a-InGaZnO (In:Ga:Zn = 3:1:1), O atom (bonded to 1 In and 2 Ga at 1.85 to 2.04 Å), defect-free, melt-quenched sample 6 by LAK on r2SCAN geometries (remark: such values missed their lab check; a learned potential made the glass) => electric quadrupole coupling constant C_Q of the O-17 nucleus 4.70 MHz
amorphous gallium zinc oxide with an atomic Ga:Zn ratio of 5:1, O atom (bonded to 2 Ga and 1 Zn; to 3 Ga and 1 Zn without the defect; 2.33 Å from the defect) at an O vacancy with one H 3.9 Å away (charge -1; as H on metal; the missing O was bonded to 2 Ga and 2 Zn; the metals nearest to the vacant site are Ga at 1.4 Å, Ga at 1.7 Å, Ga at 2.1 Å, Ga at 3.0 Å and Ga at 3.6 Å) by LAK on r2SCAN geometries (remark: such values missed their lab check; a learned potential made the glass; metals trap two of the electrons) => electric quadrupole coupling constant C_Q of the O-17 nucleus 4.92 MHz
amorphous indium gallium oxide with an atomic In:Ga ratio of 1:5, O atom (bonded to 3 Ga; 2.53 Å from the defect) at an O vacancy holding two H (charge 0; as two H on metals; the missing O was bonded to 3 Ga; nearest metals Ga at 2.0 Å, Ga at 2.1 Å, Ga at 2.5 Å, Ga at 3.4 Å and In at 3.5 Å) by r²SCAN (remark: such values missed their lab check; a learned potential made the glass) => electric quadrupole coupling constant C_Q of the O-17 nucleus 6.20 MHz, electric field gradient asymmetry parameter 0.52
amorphous InGaZnO4 of low density (5.24 g/cm³), O atom (bonded to 1 In and 2 Ga; 3.67 Å from the defect) at interstitial H (charge +1; as a hydroxyl; nearest metals Ga at 2.4 Å, In at 2.6 Å, Zn at 2.7 Å, Ga at 2.9 Å and Zn at 3.4 Å) by r²SCAN (remark: such values missed their lab check; a learned potential made the glass) => electric quadrupole coupling constant C_Q of the O-17 nucleus 5.97 MHz, electric field gradient asymmetry parameter 0.26
amorphous Ga2O3, O atom (bonded to 2 Ga at 1.82 to 1.84 Å), defect-free, quenched sample 6 by LAK on r2SCAN geometries (remark: such values missed their lab check; a learned potential made the glass; the sign means little, as η is near 1) => electric quadrupole coupling constant C_Q of the O-17 nucleus -5.08 MHz
a-InGaZnO (In:Ga:Zn = 1:4:1), O atom (bonded to 1 Ga and 2 Zn; 3.79 Å from the defect) at interstitial H (charge -1; as a hydroxyl; nearest metals Zn at 2.4 Å, Ga at 2.5 Å, In at 2.6 Å, Zn at 2.7 Å and Zn at 2.7 Å) by LAK on r2SCAN geometries (remark: such values missed their lab check; a learned potential made the glass; it may ionize in a larger cell; metals trap two of the electrons, and in HSE06 such forms are almost never as stable as charge +1) => electric quadrupole coupling constant C_Q of the O-17 nucleus 4.51 MHz
a-InGaZnO (In:Ga:Zn = 1:2:1), O atom (bonded to 1 In, 1 Ga and 1 Zn; 2.41 Å from the defect) at an O vacancy with two H 2.2 and 4.7 Å away (charge +2; as one H on metal and a hydroxyl; the missing O was bonded to 2 In, 1 Ga and 1 Zn; the metals nearest to the vacant site are Zn at 2.0 Å, Ga at 2.1 Å, In at 2.5 Å, In at 2.9 Å and Ga at 3.2 Å) by LAK on r2SCAN geometries (remark: such values missed their lab check; a learned potential made the glass) => electric quadrupole coupling constant C_Q of the O-17 nucleus 5.22 MHz
amorphous In-Ga oxide (In:Ga = 1:2), O atom (bonded to 3 Ga; 3.42 Å from the defect) at interstitial H (charge -1; as a hydroxyl; nearest metals Ga at 2.5 Å, In at 2.7 Å, Ga at 3.1 Å, In at 3.2 Å and Ga at 3.2 Å) by r²SCAN (remark: such values missed their lab check; a learned potential made the glass; the structure isn't a minimum in HSE06; metals trap two of the electrons, and in HSE06 such forms are almost never as stable as charge +1; includes a lasting rearrangement of the glass) => electric quadrupole coupling constant C_Q of the O-17 nucleus 5.75 MHz, electric field gradient asymmetry parameter 0.14
amorphous In-Ga-Zn oxide (In:Ga:Zn = 3:2:1), O atom (bonded to 2 In and 2 Ga; 3.05 Å from the defect) at an O vacancy (charge 0; the missing O was bonded to 1 In, 2 Ga and 1 Zn; nearest metals In at 1.6 Å, Ga at 1.6 Å, Ga at 2.7 Å, Zn at 3.1 Å and Ga at 3.2 Å) by LAK on r2SCAN geometries (remark: such values missed their lab check; a learned potential made the glass; the structure isn't a minimum in HSE06) => electric quadrupole coupling constant C_Q of the O-17 nucleus 2.70 MHz
amorphous In-Ga oxide (In:Ga = 2:1), O atom (bonded to 3 In and 1 Ga at 1.90 to 2.39 Å), defect-free, quenched sample 8 by LAK on r2SCAN geometries (remark: such values missed their lab check; a learned potential made the glass) => electric quadrupole coupling constant C_Q of the O-17 nucleus -3.33 MHz
amorphous indium zinc oxide with an atomic In:Zn ratio of 5:1, O atom (bonded to 4 In; 3.04 Å from the defect) at an O vacancy holding two H (charge +2; as one H on metal and a hydroxyl; the missing O was bonded to 2 In and 1 Zn; nearest metals Zn at 1.8 Å, In at 2.2 Å, In at 2.5 Å, In at 3.4 Å and In at 3.4 Å) by LAK on r2SCAN geometries (remark: such values missed their lab check; a learned potential made the glass) => electric quadrupole coupling constant C_Q of the O-17 nucleus 1.96 MHz
amorphous indium zinc oxide with an atomic In:Zn ratio of 2:1, O atom (bonded to 4 In; 2.70 Å from the defect) at an O vacancy holding one H (charge -1; as H on metal; the missing O was bonded to 3 In and 1 Zn; nearest metals In at 1.8 Å, In at 2.3 Å, Zn at 2.7 Å, In at 3.7 Å and In at 3.8 Å) by LAK on r2SCAN geometries (remark: such values missed their lab check; a learned potential made the glass; it may ionize in a larger cell; metals trap two of the electrons, and in HSE06 such forms are almost never as stable as charge +1) => electric quadrupole coupling constant C_Q of the O-17 nucleus 1.82 MHz
amorphous In-Ga-Zn oxide (In:Ga:Zn = 4:1:1), O atom (bonded to 4 In; 2.67 Å from the defect) at an O vacancy holding one H (charge -1; as H on metal; the missing O was bonded to 4 In; nearest metals In at 1.8 Å, In at 2.1 Å, In at 2.5 Å, In at 2.5 Å and Ga at 3.4 Å) by HSE06 on r2SCAN geometries (remark: such values missed their lab check; a learned potential made the glass; it may ionize in a larger cell; metals trap two of the electrons, and in HSE06 such forms are almost never as stable as charge +1; the sign means little, as η is near 1) => electric quadrupole coupling constant C_Q of the O-17 nucleus -1.76 MHz
amorphous indium zinc oxide with an atomic In:Zn ratio of 1:2, O atom (bonded to 1 In and 3 Zn at 1.91 to 2.35 Å), defect-free, melt-quenched sample 4 by LAK on r2SCAN geometries (remark: such values missed their lab check; a learned potential made the glass) => electric quadrupole coupling constant C_Q of the O-17 nucleus 4.60 MHz
a-InGaZnO (In:Ga:Zn = 2:3:1), O atom (bonded to 1 In and 2 Ga at 1.90 to 2.16 Å), defect-free, melt-quenched sample 6 by r2SCAN with semicore states (remark: such values missed their lab check; a learned potential made the glass) => electric quadrupole coupling constant C_Q of the O-17 nucleus 3.78 MHz
amorphous Ga-Zn oxide (Ga:Zn = 2:1), O atom (bonded to 2 Ga and 1 Zn at 1.83 to 1.96 Å), defect-free, quenched sample 7 by LAK on r2SCAN geometries (remark: such values missed their lab check; a learned potential made the glass) => electric quadrupole coupling constant C_Q of the O-17 nucleus 5.52 MHz